Simulation summary

B3LYP-D4/C-PCM predicts that the first transition state in the aqueous cleavage of the Si-O bond of Si(CH3)(OH)2-OSi(OH)3 (a cluster model of a low-k organosilicate) by HO2⁻ (keeping its O-O bond) (3 further explicit waters, etchant at 1 mol/L, associative path; at this point: Si-O forms) has a Si-O distance (bond to the leaving group) of 1.646 Å, a magnitude of the imaginary frequency of 123 cm-1, a Si-O distance (forming bond) of 2.319 Å and an angle between the forming bond and the bond to the leaving group of 78 degrees.